Crystal	Case	Method	Remark	Net s spin on the atom (in its PAW sphere) [electrons]	Net p spin on the atom (in its PAW sphere) [electrons]	Net d spin on the atom (in its PAW sphere) [electrons]
amorphous InGaZnO4 of low density (5.53 g/cm³)	Ga atom (neighbours O at 1.81, 1.82 and 1.85 Å; nearest metal Zn at 3.15 Å; 1.86 Å from the defect) with the most spin in its sphere at an O vacancy (charge +1; the missing O was bonded to 1 In, 1 Ga and 1 Zn; nearest metals Ga at 1.9 Å, In at 2.1 Å, Zn at 2.7 Å, Zn at 2.8 Å and Zn at 3.4 Å)	HSE06 on r2SCAN geometries	a learned potential made the glass; it may ionize in a larger cell; this form is never the stable one in HSE06	0.054	0.066	0.013